First-principles data

We ran r²SCAN on HSE06 geometries on Hf on Al's site next to Ti on Al's site in wurtzite AlN (P63mc) (charge -1, spin 3/2, about C1 symmetry, nucleus: N with 4 Al at 1.87 to 1.92 Å, 3.53 Å from the atom with the most spin) (remark: the ground state is unsure) and found that its quadrupole coupling eQVzz/h of ¹⁴N is -0.20 MHz and its net spin on the atom (in its Voronoi cell) is 0.044 electrons.
When a magnesium-on-boron substitution adjacent to a magnesium-on-boron substitution ($\mathrm{Mg_{B}}$–$\mathrm{Mg_{B}}$) in cubic BN (charge -1, spin 1/2, about C2v symmetry, nucleus: N with 2 B at 1.46 Å and 2 Mg at 1.86 Å, with the most spin) is calculated with PBEsol on HSE06 geometries (remark: the sign means little, as η is near 1), the quadrupole coupling eQVzz/h of ¹⁴N is -2.58 MHz.